Ti2Ta2Ni2C (I-4m2), (101) surface | DFT (r2SCAN) (remark: on the Ta side of (101), next to Ta and Ti) | energy of NH3's fragments side by side in r2SCAN: -3.03 eV